1. tetragonal La₁₄InSn (P4/mmm), neutral La vacancy defect (Vac_La) (site 1 of 5), relative to the pure elements, supercell of 32 atoms: r²SCAN+SOC (remark: doubtful: it includes the strain energy of another functional's geometry) defect formation energy 1.4 eV
2. monoclinic KCrO₂ (C2/m), Sn on the Cr site (Sn_Cr), 1 out of 8: r2SCAN largest single-site spin moment (m_max) 2.884 Bohr magnetons